* WCo3 [P-6m2]: r2SCAN width of hyperbolic range 0.00 eV, mean interband ε2 from 800 to 2500 nm 64
* La2Au2As3 [C2/m]: r2SCAN bulk modulus 76 GPa
* Sr2Ag4Zn3In [P-4m2]: r2SCAN field gradient Vzz (Sr) 1.51 ×10²¹ V/m², field gradient's asymmetry (Sr) 0.12, quadrupole coupling size (Sr) 11.1 MHz, highest NQR line (Sr) 1.85 MHz, field gradient Vzz (In) -9.23 ×10²¹ V/m², field gradient's asymmetry (In) 0.00
* Ba8Ta7O24 [P3m1]: r2SCAN mean Bader charge (Ba) 1.60 e, mean Bader charge (Ta) 2.76 e, mean Bader charge (O) -1.34 e
* Zn3(PO4)2 [P2_1/c]: r2SCAN with spin–orbit coupling valence spin splitting 0.00 meV, valence spin splitting coefficient α 0.00 eV Å, conduction spin splitting 0.00 meV, conduction spin splitting coefficient α 0.00 eV Å
* K2MgThTe4 [P2/m]: r2SCAN with spin–orbit coupling r2SCAN gap with the coupling 1.42 eV
* MnRh6Pt [P4/mmm]: r2SCAN largest spin moment within a sphere 3.74 μB
* WCl4 [P-1]: r2SCAN+U+rVV10 elastic constant (C45) 1.7 GPa, elastic constant (C46) 0.6 GPa, elastic constant (C56) -2.1 GPa
* Ba5B4TeO14 [P4/mnc]: r2SCAN elastic constant (C11) 106 GPa, elastic constant (C12) 57.8 GPa, elastic constant (C13) 53.6 GPa, elastic constant (C33) 157 GPa, elastic constant (C44) 30.5 GPa, elastic constant (C66) 45.4 GPa
* Ca3AlSb3 [Pnma]: r2SCAN+rVV10 volume 29.3 Å³/atom
* CaHf(AsO4)2 [C2/m]: r2SCAN shifted to the HSE06 gap onset of direct absorption at 1 per μm 6.40 eV, computed onset above band gap 0.97 eV, onset of direct absorption at 10 per μm 6.99 eV, direct absorption at 589 nm 0.00 per μm, efficiency of an ideal solar cell 0.5 μm thick by direct absorption 0.0 %
* Ba5Mn3O12Cl apatite: r2SCAN+U mean Bader charge (Ba) 1.64 e, mean Bader charge (Mn) 1.95 e, mean Bader charge (Cl) -0.82 e, mean Bader charge (O) -1.10 e
* PbCuScS3 [Cmcm]: r2SCAN shifted to the HSE06 gap refractive index at long wavelengths 2.99, electronic permittivity 8.94, refractive index at 589 nm 3.34, birefringence at long wavelengths 0.077, birefringence at 589 nm 0.118, onset of direct absorption at 1 per μm 2.48 eV
* SrNiZn [C2/m]: r2SCAN width of hyperbolic range 0.00 eV, mean interband ε2 from 800 to 2500 nm 28
* BaZnCm2O5 [I4/mcm]: r2SCAN energy above hull 0.0 meV/atom, cohesive energy 5.78 eV/atom, density 9.92 g/cm³, net moment 0.00 μB per formula unit, formation energy with spin-orbit coupling -2.953 eV/atom
* LaZnPO [R-3m]: r2SCAN electron density of states mass 0.50 m_e, effective density of conduction states at 300 K 8.9e+18 per cm³, distance to the next conduction band 0.15 eV, hole mass 0.63 m_e, hole density of states mass 1.6 m_e, effective density of valence states at 300 K 5.1e+19 per cm³
* Y3Cu2Ga7 [Cmmm]: r2SCAN electrons per atom (filled shells, Y 4d) 2.2, band centre from the Fermi level (filled shells, Y 4d) -2.36 eV, electrons per atom (filled shells, Cu 3d) 9.6, band centre from the Fermi level (filled shells, Cu 3d) -3.76 eV, electrons per atom (filled shells, Ga 4s) 1.1, band centre from the Fermi level (filled shells, Ga 4s) -6.48 eV
* perovskite MnTiO3: r2SCAN+U electrons per atom (filled shells, Mn 3d) 5.2, band centre from the valence band top (filled shells, Mn 3d) -2.18 eV, electrons per atom (filled shells, Ti 3d) 1.9, band centre from the valence band top (filled shells, Ti 3d) -4.17 eV, electrons per atom (filled shells, O 2p) 5.0, band centre from the valence band top (filled shells, O 2p) -3.34 eV
* SrV10O15 [Cmce]: r2SCAN+U bulk modulus 172 GPa
* Ca8Rh3Pt2 [Cmmm]: r2SCAN computed band gap 0.00 eV
* CuGe2As3 [Cc]: r2SCAN elastic constant (C11) 140 GPa, elastic constant (C12) 42.8 GPa, elastic constant (C13) 34.8 GPa, elastic constant (C22) 140 GPa, elastic constant (C23) 35.6 GPa, elastic constant (C33) 145 GPa
* BaGa2Ge2 [P-3m1]: r2SCAN interband ε2 (3 eV) 20, interband ε2 (5 eV) 8.6
* BaIr6Al12 [R-3m]: r2SCAN interband ε2 (3 eV) 14, interband ε2 (5 eV) 9.8
* HfSnO4 [I-4m2]: r2SCAN bulk modulus 183 GPa
* UNpSbN2 [I4mm]: r2SCAN states at Fermi level with spin-orbit coupling 0.28 per eV per atom
* FrRb2Ag3P2 [R-3m]: r2SCAN+rVV10 electron density of states mass 0.34 m_e, effective density of conduction states at 300 K 4.9e+18 per cm³, distance to the next conduction band 0.53 eV, hole mass 0.92 m_e, hole density of states mass 2.0 m_e, effective density of valence states at 300 K 7e+19 per cm³
* KNaPdTe2 [Cmc21]: r2SCAN+rVV10 nearest neighbours (Pd–Te) 2.65 Å, nearest neighbours (Na–Te) 3.15 Å, nearest neighbours (K–Te) 3.38 Å
* Pd2AsO6 [P4_2/mnm]: r2SCAN electrons per atom (filled shells, O 2p) 4.9, band centre from the Fermi level (filled shells, O 2p) -4.49 eV
* Nb6CrRu [I4/mmm]: r2SCAN formation energy -0.07 eV/atom
* RbPu2Cl7 [Cmmm]: r2SCAN+U field gradient Vzz (Rb) -1.83 ×10²¹ V/m², field gradient's asymmetry (Rb) 0.57, quadrupole coupling size (Rb) 5.89 MHz, highest NQR line (Rb) 3.10 MHz
* Sc3CoGa3Ge2 [P-62m]: r2SCAN nearest neighbours (Co–Ga) 2.51 Å, nearest neighbours (Ga–Ge) 2.60 Å, nearest neighbours (Sc–Co) 2.64 Å
* LiPuSbS4 [Imma]: HSE06 computed band gap 0.84 eV